Relaxed structures from a DFT study of SiH4 adsorbed on Ni-terminated δ-Ni2Si(100) (axes b < a < c) precovered with 2.9 CH2CHCH2 per nm²

They can include metastable forms and reference structures, such as a clean host or a free molecule. Learned potentials proposed many of the starting structures, and made any amorphous part.

A slab (C9H19Ni48Si25), relaxed in rev-vdW-DF2 with the first 32 atoms held:
101
Lattice="10.2355 0 0 -0.551 10.2207 0 0 0 27.5" pbc="T T F"
Ni 0.311 1.679 6
Ni 7.85 4.234 6
Ni 5.154 6.789 6
Ni 2.457 9.344 6
Ni 4.737 0.949 6.646
Ni 2.041 3.504 6.646
Ni 9.58 6.059 6.646
Ni 6.883 8.614 6.646
Si 9.008 0.055 6.872
Si 6.311 2.61 6.872
Si 3.615 5.165 6.872
Si 0.918 7.72 6.872
Si 2.542 1.332 7.232
Si -0.155 3.887 7.232
Si 7.384 6.443 7.232
Si 4.687 8.998 7.232
Ni 8.507 2.226 7.459
Ni 5.81 4.782 7.459
Ni 3.114 7.337 7.459
Ni 0.417 9.892 7.459
Ni 6.777 0.401 8.104
Ni 4.081 2.956 8.104
Ni 1.384 5.511 8.104
Ni 8.923 8.067 8.104
Ni 0.762 2.154 8.508
Ni 8.3 4.709 8.508
Ni 5.604 7.264 8.508
Ni 2.907 9.819 8.508
Ni 9.268 0.329 9.154
Ni 6.571 2.884 9.154
Ni 3.874 5.439 9.154
Ni 1.178 7.994 9.154
Si 4.987 1.221 9.318
Si 2.301 3.766 9.347
Si 9.825 6.331 9.333
Si 7.142 8.878 9.328
Si 8.758 2.494 9.735
Si 3.369 7.598 9.742
Si 6.045 5.024 9.766
Si 0.646 10.143 9.76
Ni 0.108 4.165 9.918
Ni 4.948 9.27 9.907
Ni 2.766 1.565 9.969
Ni 7.602 6.678 9.973
Ni 4.462 3.363 10.543
Ni 9.301 8.48 10.535
Ni 7.251 0.9 10.619
Ni 1.86 5.997 10.617
Ni 0.288 1.777 11.041
Ni 7.942 4.218 11.043
Ni 5.163 6.87 11.039
Ni 2.545 9.356 11.025
Ni 4.743 0.953 11.56
Ni 2.035 3.468 11.594
Ni 9.546 6.057 11.575
Ni 6.891 8.602 11.576
Si 0.895 7.692 11.986
Si 8.962 0.041 12.11
Si 6.299 2.568 12.114
Ni 5.799 4.759 12.08
Si 3.577 5.133 12.066
Ni 0.399 9.891 12.071
Si 4.715 9.018 12.232
Si 2.568 1.272 12.342
Si -0.124 3.929 12.259
Si 7.353 6.432 12.367
Ni 3.132 7.358 12.513
Ni 8.547 2.266 12.61
Ni 9.013 8.127 12.941
Ni 6.79 0.419 13.014
Ni 4.122 3.024 12.958
Ni 1.403 5.539 13.011
H 9.017 2.784 14.003
C 2.509 1.008 14.29
C 7.258 6.353 14.328
H 3.235 0.22 14.534
C 3.251 7.378 14.521
H 6.66 0.311 14.582
H 6.383 6.943 14.64
H 1.508 0.761 14.674
Si 7.857 1.581 14.664
C 2.957 2.376 14.654
H 2.152 3.107 14.717
H 7.178 5.318 14.691
C 1.927 6.84 14.74
C 8.553 7.004 14.68
H 9.401 6.33 14.802
H 4.084 6.72 14.803
H 1.122 7.576 14.817
H 3.396 8.413 14.847
C 4.251 2.746 15
C 1.633 5.489 15.023
C 8.696 8.353 14.976
H 7.808 8.969 15.115
H 5.002 1.98 15.192
H 2.476 4.85 15.291
H 4.444 3.729 15.438
H 9.617 8.733 15.424
H 7.118 2.556 15.522
H 0.691 5.236 15.515
H 8.849 0.915 15.562

A slab (C9H19Ni48Si25), relaxed in rev-vdW-DF2 with the first 32 atoms held:
101
Lattice="10.2355 0 0 -0.551 10.2207 0 0 0 27.5" pbc="T T F"
Ni 0.311 1.679 6
Ni 7.85 4.234 6
Ni 5.154 6.789 6
Ni 2.457 9.344 6
Ni 4.737 0.949 6.646
Ni 2.041 3.504 6.646
Ni 9.58 6.059 6.646
Ni 6.883 8.614 6.646
Si 9.008 0.055 6.872
Si 6.311 2.61 6.872
Si 3.615 5.165 6.872
Si 0.918 7.72 6.872
Si 2.542 1.332 7.232
Si -0.155 3.887 7.232
Si 7.384 6.443 7.232
Si 4.687 8.998 7.232
Ni 8.507 2.226 7.459
Ni 5.81 4.782 7.459
Ni 3.114 7.337 7.459
Ni 0.417 9.892 7.459
Ni 6.777 0.401 8.104
Ni 4.081 2.956 8.104
Ni 1.384 5.511 8.104
Ni 8.923 8.067 8.104
Ni 0.762 2.154 8.508
Ni 8.3 4.709 8.508
Ni 5.604 7.264 8.508
Ni 2.907 9.819 8.508
Ni 9.268 0.329 9.154
Ni 6.571 2.884 9.154
Ni 3.874 5.439 9.154
Ni 1.178 7.994 9.154
Si 4.982 1.22 9.329
Si 2.303 3.759 9.334
Si 9.824 6.335 9.331
Si 7.138 8.878 9.313
Si 8.765 2.491 9.726
Si 3.362 7.601 9.738
Si 6.048 5.035 9.751
Si 0.655 10.141 9.761
Ni 0.112 4.166 9.898
Ni 4.943 9.27 9.913
Ni 2.76 1.561 10.002
Ni 7.598 6.686 9.973
Ni 4.471 3.362 10.532
Ni 9.311 8.489 10.536
Ni 7.258 0.887 10.603
Ni 1.845 5.992 10.612
Ni 0.301 1.785 11.047
Ni 7.963 4.22 11.026
Ni 5.142 6.887 11.056
Ni 2.56 9.322 11.078
Ni 4.717 0.946 11.573
Ni 2.066 3.504 11.591
Ni 9.53 6.072 11.57
Ni 6.893 8.626 11.558
Si 6.336 2.565 12.026
Ni 5.834 4.773 12.048
Si 3.607 5.144 12.046
Si 0.894 7.695 12.013
Si 8.983 0.058 12.097
Ni 0.422 9.905 12.08
Si -0.123 3.924 12.22
Si 4.714 9.009 12.245
Si 2.515 1.357 12.404
Si 7.339 6.474 12.361
Ni 8.56 2.28 12.62
Ni 3.11 7.31 12.566
Ni 4.25 3.023 12.943
Ni 9.002 8.146 12.939
Ni 6.808 0.43 12.992
Ni 1.355 5.521 12.994
H 8.999 2.804 14.02
C 7.173 6.407 14.315
C 2.486 1.394 14.381
H 6.697 0.285 14.56
C 3.048 6.946 14.582
H 6.297 7.013 14.592
H 4.626 1.097 14.716
Si 7.855 1.579 14.661
C 3.864 1.88 14.677
H 1.681 2.084 14.675
H 7.071 5.379 14.694
C 8.473 7.038 14.674
H 2.287 0.39 14.787
H 3.857 6.244 14.816
H 9.302 6.346 14.804
C 1.696 6.489 14.829
H 3.253 7.968 14.928
C 4.264 3.177 14.988
C 1.239 5.16 14.974
H 0.96 7.287 14.962
C 8.653 8.382 14.967
H 7.783 9.023 15.1
H 1.926 4.344 15.183
H 5.286 3.342 15.33
H 3.554 3.953 15.264
H 0.23 4.987 15.356
H 9.583 8.736 15.419
H 7.091 2.527 15.527
H 8.843 0.925 15.569

A slab (C9H19Ni48Si25), relaxed in rev-vdW-DF2 with the first 32 atoms held:
101
Lattice="10.2355 0 0 -0.551 10.2207 0 0 0 27.5" pbc="T T F"
Ni 0.311 1.679 6
Ni 7.85 4.234 6
Ni 5.154 6.789 6
Ni 2.457 9.344 6
Ni 4.737 0.949 6.646
Ni 2.041 3.504 6.646
Ni 9.58 6.059 6.646
Ni 6.883 8.614 6.646
Si 9.008 0.055 6.872
Si 6.311 2.61 6.872
Si 3.615 5.165 6.872
Si 0.918 7.72 6.872
Si 2.542 1.332 7.232
Si -0.155 3.887 7.232
Si 7.384 6.443 7.232
Si 4.687 8.998 7.232
Ni 8.507 2.226 7.459
Ni 5.81 4.782 7.459
Ni 3.114 7.337 7.459
Ni 0.417 9.892 7.459
Ni 6.777 0.401 8.104
Ni 4.081 2.956 8.104
Ni 1.384 5.511 8.104
Ni 8.923 8.067 8.104
Ni 0.762 2.154 8.508
Ni 8.3 4.709 8.508
Ni 5.604 7.264 8.508
Ni 2.907 9.819 8.508
Ni 9.268 0.329 9.154
Ni 6.571 2.884 9.154
Ni 3.874 5.439 9.154
Ni 1.178 7.994 9.154
Si 4.987 1.21 9.239
Si 2.299 3.776 9.316
Si 9.835 6.332 9.325
Si 7.136 8.884 9.315
Si 8.752 2.483 9.775
Si 6.044 5.04 9.783
Si 3.347 7.589 9.755
Si 0.657 10.14 9.753
Ni 2.77 1.578 9.889
Ni 0.099 4.15 9.917
Ni 7.628 6.709 9.927
Ni 4.919 9.236 9.907
Ni 7.187 0.839 10.515
Ni 4.492 3.381 10.556
Ni 1.856 5.963 10.616
Ni 9.357 8.562 10.613
Ni 7.917 4.314 11.04
Ni 0.351 1.662 11.06
Ni 5.116 6.83 11.086
Ni 2.408 9.298 11.115
Ni 4.691 0.898 11.426
Ni 2.04 3.454 11.546
Ni 6.841 8.614 11.548
Ni 9.592 6.069 11.56
Si 6.273 2.574 11.968
Si 0.878 7.689 12.03
Si 8.907 0.031 12.065
Si 3.59 5.054 12.089
Si 2.522 1.281 12.193
Ni 8.489 2.235 12.209
Si -0.144 3.882 12.238
Ni 5.816 4.77 12.234
Si 7.381 6.459 12.249
Si 4.631 8.975 12.216
Ni 0.348 9.877 12.545
Ni 3.066 7.268 12.552
Ni 6.653 0.465 12.898
Ni 4.144 2.812 12.959
Ni 1.37 5.445 12.999
Ni 8.865 8.073 13.004
C 2.791 7.098 14.574
C 0.029 9.908 14.56
H 10.182 0.567 14.731
H 4.015 0.728 14.751
C 6.157 1.032 14.755
C 4.785 1.508 14.781
C 2.33 5.748 14.829
H 3.129 5.011 14.931
H 3.84 7.267 14.85
H 2.134 7.924 14.865
C 9.671 8.622 14.873
H 1.05 10.038 14.944
C 4.355 2.826 14.987
C 1.012 5.275 14.993
C 8.302 8.313 14.96
H 7.558 9.109 14.993
H 6.896 1.769 15.099
H 0.139 7.833 15.146
H 0.176 5.941 15.212
H 6.271 0.061 15.261
H 3.324 2.976 15.321
H 5.082 3.581 15.302
H 0.877 4.245 15.33
H 8.004 7.363 15.409
H 5.299 8.24 16.646
H 3.207 9.464 16.872
Si 4.187 8.59 17.577
H 3.509 7.343 18.027
H 4.742 9.317 18.753

A slab (C9H19Ni48Si25), relaxed in rev-vdW-DF2 with the first 32 atoms held:
101
Lattice="10.2355 0 0 -0.551 10.2207 0 0 0 27.5" pbc="T T F"
Ni 0.311 1.679 6
Ni 7.85 4.234 6
Ni 5.154 6.789 6
Ni 2.457 9.344 6
Ni 4.737 0.949 6.646
Ni 2.041 3.504 6.646
Ni 9.58 6.059 6.646
Ni 6.883 8.614 6.646
Si 9.008 0.055 6.872
Si 6.311 2.61 6.872
Si 3.615 5.165 6.872
Si 0.918 7.72 6.872
Si 2.542 1.332 7.232
Si -0.155 3.887 7.232
Si 7.384 6.443 7.232
Si 4.687 8.998 7.232
Ni 8.507 2.226 7.459
Ni 5.81 4.782 7.459
Ni 3.114 7.337 7.459
Ni 0.417 9.892 7.459
Ni 6.777 0.401 8.104
Ni 4.081 2.956 8.104
Ni 1.384 5.511 8.104
Ni 8.923 8.067 8.104
Ni 0.762 2.154 8.508
Ni 8.3 4.709 8.508
Ni 5.604 7.264 8.508
Ni 2.907 9.819 8.508
Ni 9.268 0.329 9.154
Ni 6.571 2.884 9.154
Ni 3.874 5.439 9.154
Ni 1.178 7.994 9.154
Si 4.987 1.21 9.238
Si 2.299 3.777 9.317
Si 9.837 6.331 9.327
Si 7.137 8.884 9.315
Si 8.752 2.484 9.775
Si 6.043 5.039 9.784
Si 3.347 7.59 9.753
Si 0.656 10.14 9.753
Ni 2.769 1.578 9.887
Ni 0.099 4.15 9.921
Ni 7.628 6.708 9.925
Ni 4.919 9.236 9.906
Ni 7.186 0.838 10.516
Ni 4.493 3.382 10.558
Ni 1.86 5.968 10.62
Ni 9.357 8.56 10.613
Ni 7.916 4.314 11.042
Ni 0.351 1.66 11.063
Ni 5.112 6.828 11.089
Ni 2.402 9.297 11.118
Ni 4.687 0.898 11.423
Ni 2.041 3.453 11.547
Ni 6.84 8.611 11.548
Ni 9.594 6.066 11.563
Si 6.271 2.572 11.971
Si 0.878 7.686 12.038
Si 8.904 0.029 12.066
Si 3.589 5.055 12.092
Si 2.518 1.278 12.191
Ni 8.488 2.234 12.208
Si -0.142 3.881 12.244
Ni 5.814 4.769 12.239
Si 7.381 6.455 12.246
Si 4.629 8.974 12.213
Ni 0.343 9.874 12.55
Ni 3.068 7.275 12.564
Ni 6.645 0.46 12.897
Ni 4.143 2.806 12.962
Ni 1.376 5.444 13.004
Ni 8.863 8.07 13.003
C 2.826 7.153 14.59
C 0.014 9.903 14.563
H 10.163 0.559 14.734
H 3.978 0.728 14.762
C 6.128 0.989 14.76
C 4.765 1.493 14.786
C 2.388 5.791 14.823
H 3.202 5.067 14.909
H 3.868 7.341 14.876
H 2.151 7.962 14.885
C 9.661 8.614 14.871
C 4.361 2.82 14.99
C 1.081 5.291 15.003
C 8.292 8.299 14.956
H 7.545 9.094 14.992
H 1.033 10.038 14.953
H 6.879 1.71 15.112
H 0.131 7.826 15.14
H 0.238 5.941 15.247
H 6.218 0.015 15.264
H 3.333 2.995 15.323
H 5.105 3.561 15.301
H 0.975 4.257 15.34
H 7.997 7.345 15.398
H 5.323 6.098 16.938
H 5.081 8.512 17.087
Si 4.963 7.229 17.841
H 3.562 7.058 18.314
H 5.894 7.252 19.005

A slab (C9H19Ni48Si25), relaxed in rev-vdW-DF2 with the first 32 atoms held:
101
Lattice="10.2355 0 0 -0.551 10.2207 0 0 0 27.5" pbc="T T F"
Ni 0.311 1.679 6
Ni 7.85 4.234 6
Ni 5.154 6.789 6
Ni 2.457 9.344 6
Ni 4.737 0.949 6.646
Ni 2.041 3.504 6.646
Ni 9.58 6.059 6.646
Ni 6.883 8.614 6.646
Si 9.008 0.055 6.872
Si 6.311 2.61 6.872
Si 3.615 5.165 6.872
Si 0.918 7.72 6.872
Si 2.542 1.332 7.232
Si -0.155 3.887 7.232
Si 7.384 6.443 7.232
Si 4.687 8.998 7.232
Ni 8.507 2.226 7.459
Ni 5.81 4.782 7.459
Ni 3.114 7.337 7.459
Ni 0.417 9.892 7.459
Ni 6.777 0.401 8.104
Ni 4.081 2.956 8.104
Ni 1.384 5.511 8.104
Ni 8.923 8.067 8.104
Ni 0.762 2.154 8.508
Ni 8.3 4.709 8.508
Ni 5.604 7.264 8.508
Ni 2.907 9.819 8.508
Ni 9.268 0.329 9.154
Ni 6.571 2.884 9.154
Ni 3.874 5.439 9.154
Ni 1.178 7.994 9.154
Si 4.988 1.21 9.24
Si 2.299 3.777 9.32
Si 9.837 6.332 9.327
Si 7.137 8.885 9.315
Si 8.751 2.484 9.776
Si 6.043 5.039 9.784
Si 3.347 7.589 9.752
Si 0.657 10.14 9.752
Ni 2.769 1.579 9.887
Ni 0.098 4.15 9.922
Ni 7.628 6.708 9.926
Ni 4.919 9.235 9.907
Ni 7.185 0.837 10.517
Ni 4.491 3.379 10.558
Ni 1.86 5.968 10.622
Ni 9.36 8.562 10.611
Ni 7.914 4.312 11.042
Ni 0.349 1.663 11.058
Ni 5.111 6.825 11.087
Ni 2.405 9.294 11.116
Ni 4.687 0.895 11.425
Ni 2.037 3.454 11.55
Ni 6.839 8.608 11.546
Ni 9.589 6.066 11.561
Si 6.271 2.57 11.976
Si 0.876 7.684 12.039
Si 8.903 0.027 12.064
Si 3.586 5.054 12.095
Si 2.517 1.28 12.189
Ni 8.487 2.232 12.209
Si -0.146 3.882 12.246
Ni 5.811 4.765 12.235
Si 7.377 6.454 12.249
Si 4.628 8.97 12.214
Ni 0.346 9.878 12.54
Ni 3.068 7.273 12.568
Ni 6.645 0.455 12.898
Ni 4.142 2.805 12.961
Ni 1.369 5.449 13.004
Ni 8.863 8.072 12.999
C 2.84 7.143 14.594
C 0.041 9.943 14.552
H 10.188 0.597 14.723
H 3.963 0.72 14.745
C 6.113 0.976 14.759
C 4.75 1.483 14.778
C 2.375 5.789 14.826
H 3.174 5.049 14.913
H 3.884 7.31 14.89
H 2.179 7.963 14.892
C 9.693 8.649 14.853
H 1.058 10.078 14.942
C 4.348 2.809 14.99
C 1.059 5.312 15.006
C 8.326 8.331 14.954
H 7.577 9.123 14.999
H 6.863 1.693 15.123
H 0.167 7.864 15.12
H 0.229 5.979 15.245
H 3.318 2.983 15.319
H 5.091 3.546 15.309
H 0.931 4.281 15.345
H 5.646 10.219 15.259
H 8.043 7.381 15.413
H 9.298 0.108 17.707
H 1.301 1.073 17.664
H 0.469 8.883 17.836
Si -0.098 10.206 18.229
H 0.439 0.094 19.715

A slab (C9H15Ni48Si24), relaxed in rev-vdW-DF2 with the first 32 atoms held:
96
Lattice="10.2355 0 0 -0.551 10.2207 0 0 0 27.5" pbc="T T F"
Ni 0.311 1.679 6
Ni 7.85 4.234 6
Ni 5.154 6.789 6
Ni 2.457 9.344 6
Ni 4.737 0.949 6.646
Ni 2.041 3.504 6.646
Ni 9.58 6.059 6.646
Ni 6.883 8.614 6.646
Si 9.008 0.055 6.872
Si 6.311 2.61 6.872
Si 3.615 5.165 6.872
Si 0.918 7.72 6.872
Si 2.542 1.332 7.232
Si -0.155 3.887 7.232
Si 7.384 6.443 7.232
Si 4.687 8.998 7.232
Ni 8.507 2.226 7.459
Ni 5.81 4.782 7.459
Ni 3.114 7.337 7.459
Ni 0.417 9.892 7.459
Ni 6.777 0.401 8.104
Ni 4.081 2.956 8.104
Ni 1.384 5.511 8.104
Ni 8.923 8.067 8.104
Ni 0.762 2.154 8.508
Ni 8.3 4.709 8.508
Ni 5.604 7.264 8.508
Ni 2.907 9.819 8.508
Ni 9.268 0.329 9.154
Ni 6.571 2.884 9.154
Ni 3.874 5.439 9.154
Ni 1.178 7.994 9.154
Si 4.986 1.215 9.323
Si 2.304 3.76 9.34
Si 9.822 6.337 9.335
Si 7.136 8.879 9.321
Si 3.352 7.59 9.739
Si 8.758 2.482 9.776
Si 6.047 5.032 9.755
Si 0.652 10.14 9.764
Ni 0.108 4.165 9.901
Ni 4.928 9.253 9.911
Ni 2.768 1.565 9.978
Ni 7.601 6.687 9.969
Ni 7.212 0.846 10.517
Ni 4.491 3.351 10.542
Ni 9.295 8.51 10.55
Ni 1.836 5.982 10.618
Ni 0.395 1.796 11.045
Ni 7.962 4.299 11.037
Ni 5.129 6.875 11.054
Ni 2.546 9.312 11.075
Ni 4.691 0.942 11.56
Ni 2.083 3.514 11.6
Ni 9.55 6.086 11.578
Ni 6.885 8.591 11.563
Si 0.898 7.705 12.018
Si 6.319 2.548 12.092
Ni 5.834 4.768 12.058
Si 3.612 5.145 12.055
Ni 0.411 9.913 12.087
Si 8.956 0.021 12.192
Ni 8.536 2.228 12.235
Si -0.123 3.922 12.229
Si 4.694 8.991 12.24
Si 2.525 1.347 12.398
Si 7.352 6.46 12.376
Ni 3.101 7.301 12.57
Ni 6.759 0.393 12.84
Ni 4.248 3.019 12.963
Ni 1.356 5.52 13.011
Ni 9.013 8.14 12.958
C 7.185 6.474 14.338
C 2.562 1.36 14.383
C 3.042 6.927 14.585
H 6.272 7.04 14.576
H 4.71 1.04 14.665
C 3.95 1.828 14.667
H 1.774 2.054 14.71
H 7.122 5.453 14.743
C 8.441 7.178 14.727
H 2.362 0.349 14.772
H 3.849 6.223 14.818
C 1.692 6.475 14.848
H 3.253 7.951 14.923
C 8.566 8.548 14.944
C 4.36 3.115 15.011
C 1.243 5.146 14.996
H 9.284 6.53 14.966
H 0.957 7.276 14.981
H 7.679 9.184 14.998
H 1.942 4.337 15.199
H 5.396 3.272 15.32
H 3.654 3.877 15.34
H 0.231 4.967 15.365
H 9.468 8.951 15.411
